Simulation summary

AlOsMoLi (F-43m, no. 216), neutral Al on the Li site (AlLi), 32 atoms per supercell by revTPSS => density of states within about 0.4 eV of the Fermi level 0.306 states/eV per atom
Ir2Ni5Ga (Fmmm) by PBEsol => density of states within about 0.4 eV of the Fermi level 1.353 states/eV per atom
Nb8Ir (Fmmm), neutral Nb-on-Ir antisite, 36-atom cell by r²SCAN => density of states within about 0.4 eV of the Fermi level 0.973 states/eV per atom
HfSnSe2Te2 (P-3m1), neutral Te-on-Sn antisite, 24-atom cell by MS-B86bl => density of states within about 0.4 eV of the Fermi level 0.170 states/eV per atom
Ba6Ru2N6O (R-3) by r2SCAN+D3(BJ) => density of states within about 0.4 eV of the Fermi level 0.358 states/eV per atom, spin polarisation near the Fermi level 48.51 %, largest spin moment on one atom 0.607 μB
NiPtFe2 (I4/mmm, no. 139), Zn substitutional on Fe (ZnFe), 1 out of 16 by r²SCAN => density of states within about 0.4 eV of the Fermi level 0.583 states/eV per atom, spin polarisation near the Fermi level -58.33 %, largest spin moment on one atom 3.173 μB
Sn2Mn (I4/mcm, no. 140), Ca substitutional on Mn (CaMn), Ca doping level: 25% by LDA => density of states within about 0.4 eV of the Fermi level 0.670 states/eV per atom, spin polarisation near the Fermi level -23.67 %, net spin moment of the cell 5.67 μB, largest spin moment on one atom 3.059 μB
Sn3Ge3Si (Imm2), neutral Sn vacancy (site 2 of 6), 28-atom cell by r²SCAN => density of states within about 0.4 eV of the Fermi level 0.186 states/eV per atom
W3TiN4 (Imm2, no. 44), neutral vacant W site (VW) (site 1 of 2), 32 atoms per supercell by PBEsol => density of states within about 0.4 eV of the Fermi level 0.252 states/eV per atom
CuIn (C2/m), Ge substituting for In (next to 6 Cu and 6 In), 1 in 15 by r²SCAN => density of states within about 0.4 eV of the Fermi level 0.246 states/eV per atom
W3NbS7Te (P3m1, no. 156) by r2SCAN+D3(BJ) => density of states within about 0.4 eV of the Fermi level 0.214 states/eV per atom
CuAgAuY3Mg3 (P3, no. 143), neutral Ag self-interstitial (Ag_{i}), 27 atoms per supercell by HSE06 => density of states within about 0.4 eV of the Fermi level 0.583 states/eV per atom
FeCo2 (P-3m1), Ru substituting for Fe, 1 in 12 by r²SCAN => density of states within about 0.4 eV of the Fermi level 0.745 states/eV per atom, spin polarisation near the Fermi level -63.50 %, net spin moment of the cell 78.65 μB, largest spin moment on one atom 3.021 μB
ordered TiSi0.75Ge0.25 (P2/m, no. 10) by r2SCAN+D3(BJ)-ATM => density of states within about 0.4 eV of the Fermi level 0.526 states/eV per atom
MoNi4Pd2Zn (P-4m2) by PBEsol => density of states within about 0.4 eV of the Fermi level 0.716 states/eV per atom, energy of mixing from MoPd6Zn and MoNi6Zn in the P4/mmm structure 32.73 meV/atom
Sc3Cu2Al7 (C2/m), Ge substituting for Al (6-fold site), 1 in 21 by HSE06 => density of states within about 0.4 eV of the Fermi level 0.300 states/eV per atom
CrTa2C3 (P-3m1, no. 164), Hf substitutional on Cr (HfCr), 1 out of 8 by HSE06 => density of states within about 0.4 eV of the Fermi level 0.169 states/eV per atom, spin polarisation near the Fermi level -11.41 %, net spin moment of the cell 18.29 μB, largest spin moment on one atom 2.607 μB
A15 W3Si (Pm-3n), Zn substituting for Si, 1 in 8 by r²SCAN => density of states within about 0.4 eV of the Fermi level 0.407 states/eV per atom
Ta2WMo2Si3 (C2/c), Ti substituting for Ta, 1 in 8 by r2SCAN+SOC => density of states within about 0.4 eV of the Fermi level 0.473 states/eV per atom
PtCo (P21/m, no. 11) by PBEsol => density of states within about 0.4 eV of the Fermi level 1.023 states/eV per atom, spin polarisation near the Fermi level -61.60 %, largest spin moment on one atom 1.885 μB [experiment: PtCo (CuAuI type, P4/mmm): ordered moment = 1.6 μB (for Co, ordered)]
NbIr (P4/mmm), In substituting for Nb, 1 in 16 by r²SCAN => density of states within about 0.4 eV of the Fermi level 0.747 states/eV per atom
Cu2NiPd3 (P4/mmm, no. 123), neutral vacant Pd site (VPd) (next to 4 Cu and 4 Ni), 24 atoms per supercell by r²SCAN => density of states within about 0.4 eV of the Fermi level 0.852 states/eV per atom, spin polarisation near the Fermi level -49.94 %, net spin moment of the cell 5.443 μB, largest spin moment on one atom 1.027 μB
Be17Ta2 (R-3m) by revTPSS => density of states within about 0.4 eV of the Fermi level 0.174 states/eV per atom
SnTiZr (P-62m, no. 189) by LDA => density of states within about 0.4 eV of the Fermi level 0.831 states/eV per atom